Computed values

ZrO2 (P42/nmc), Ce on Zr's site / HSE06 hybrid DFT / nearest-neighbour distance d$_{NN}$ of Ce (neighbour: O), charge +2: 2.17 angstrom / off-center displacement of Ce (charge state +2): 0.06 angstrom / nearest-neighbour distance d$_{NN}$ of Ce (neighbour: O), charge 0: 2.20 angstrom / off-center displacement of Ce (charge state 0): 0.00 angstrom / nearest-neighbour distance d$_{NN}$ of Ce (neighbour: O), charge -1: 2.30 angstrom / off-center displacement of Ce (charge state -1): 0.01 angstrom
sinoite (disilicon dinitride oxide), substitutional Ce on the Si site / DD-RSH-CAM / nearest-neighbour distance d$_{NN}$ of Ce (neighbour: O), charge +4: 1.99 angstrom / off-center displacement of Ce (charge state +4): 2.51 angstrom / nearest-neighbour distance d$_{NN}$ of Ce (neighbour: O), charge +3: 2.13 angstrom / off-center displacement of Ce (charge state +3): 2.52 angstrom / nearest-neighbour distance d$_{NN}$ of Ce (neighbour: O), charge +1: 1.98 angstrom / off-center displacement of Ce (charge state +1): 1.00 angstrom